- gas-phase reaction Al(CH3CH(CH3)O)(CH3)2 + SiF(OH)(OSiH3)2 → Al(OSiF(OSiH3)2)(CH3)2 + CH3CH(CH3)OH, second reactant: a molecular model of a silanol beside a fluoride; surface modeled: silica: ωB97X-D3(BJ) (remark: the new group bends back onto the metal, which a surface may not allow) length of the newly formed Al–O bond in the first product 1.73 Å, Mayer bond index for the Al-O bond formed in the first product 0.98, first product's Hirshfeld charge on aluminum 0.57 e